Compound; Case; Method; Remark; Principal ¹⁷⁷Hf hyperfine value (smallest in size) [MHz]; Principal ¹⁷⁷Hf hyperfine value (middle in size) [MHz]; Principal ¹⁷⁷Hf hyperfine value (largest in size) [MHz]
ferroelectric orthorhombic hafnium(IV) oxide; interstitial H, charge 0, spin 1/2, about C1 symmetry, nucleus: Hf with 7 O at 2.03 to 2.27 Å, 4.66 Å from the atom with the most spin; HSE; "hardly checked against measurements for such a metal; this charge is never the stable one; the electron may be partly the host's own; the orbital term is left out, and may be large; the isotropic part lacks core polarization"; 19.6; 20.0; 21.8